Computed values

| formula | space group | method | remark | result |
|---|---|---|---|---|
| Ti3Cr3O | Fd-3m | r2SCAN | - | formation energy -0.8 eV/atom |
| LiPt2Al4 | R-3m | r2SCAN | - | shear modulus 59 GPa; Young's modulus 155 GPa |
| Pt8Ce | R-3m, No. 166 | r2SCAN | the magnetic order is undecided | net magnetic moment 0.0 μB/atom |
| ScYS3 (011) | Cmcm, No. 63 | r2SCAN | - | ionization energy 6.4 eV |